Computed values

Zr5Pb3 (P63/mcm)
functional: DFT (r2SCAN)
magnetization M: 0.0 μ_B/atom

ordered HoGe₀.₇₅Si₀.₂₅ (#25)
functional: DFT (r2SCAN)
remark: 4f moments left out
magnetization M: 0.0 μ_B/atom

Ca₃In₃Ni₂ (#189)
functional: DFT (r2SCAN)
magnetization M: 0.0 μ_B/atom

AgGaSeTe (#24)
functional: DFT (r2SCAN)
magnetization M: 0.0 μ_B/atom

TiSnO4 (P21212)
functional: hybrid DFT (HSE06)
magnetization M: 0.0 μ_B/atom

CuIn₂LiSe₄ (#82)
functional: HSE06+D3
magnetization M: 0.0 μ_B/atom

Ni7PtSi8 (P-1)
functional: r2SCAN+rVV10
magnetization M: 0.0 μ_B/atom

Sc2Au (Pnma)
functional: DFT (r2SCAN)
magnetization M: 0.0 μ_B/atom